{"compound": "α-cristobalite SiO2(101) with a single-silanol density of 4.9 nm⁻²", "system": "band of the rock of CH3 bonded to C (mixed with the O-C stretch of CH2 bonded to C and O; C-C stretch of CH3 bonded to C; the 2nd highest in wavenumber of 3 such; one mode per cell) at the reacting site after the step O-H* + Hf(OEt)4 → O-Hf(OEt)3* + EtOH, 1.6 nm² per periodic cell", "method": "PBEsol", "remark": "not checked against measurements; the product may have lower forms; rough, from few k-points", "sum of the two in-plane components of the infrared intensity per cell [km/mol]": 290}
{"compound": "Si(100)-(2×1) with the dangling bond of each dimer atom saturated by H", "system": "band of the rock of CH3 bonded to N (the highest in wavenumber of 3 such; 2 modes per cell) at the reacting site after the step Si-H* + HfCp(NMe2)3 → Si-Hf(C5H5)(NMe2)2* + HNMe2, 1.2 nm² per periodic cell", "method": "rev-vdW-DF2", "remark": "not checked against measurements; the product may have lower forms", "out-of-plane IR intensity per cell [km/mol]": 4.4}
{"compound": "(0001) surface of β-Si3N4 bearing 6.0 NH2 and 6.0 NH per square nanometer", "system": "band of the free N-H stretch of hydrogen-bonded NH2 bonded to Si (one mode per cell) at the reacting site after the step N-HfCl2(NH2)* + NH3 → N-HfCl(NH2)2* + HCl (earlier: HfCl4 binds at N-H and loses Cl as HCl, then NH3 replaces the grafted group's Cl with NH2, releasing HCl), 1.5 nm² per periodic cell", "method": "PBEsol", "remark": "not checked against measurements; the product may have lower forms", "out-of-plane IR intensity per cell [km/mol]": 1.9}
{"compound": "OH-terminated amorphous InGaZnO4 (6.9 OH nm⁻²)", "system": "band of the Si-H stretch of SiH3 bonded to O (the 3rd highest in wavenumber of 3 such; one mode per cell) at the reacting site before the step O-H* + O-SiH3* → (O)2SiH2* + H2 (earlier: SiH3(NiPr2) binds at O-H and loses NiPr2 as HNiPr2), 1.2 nm² per periodic cell", "method": "PBEsol", "remark": "not checked against measurements; one small patch, and a learned potential made the glass; rough, from few k-points", "sum of the two in-plane components of the infrared intensity per cell [km/mol]": 480}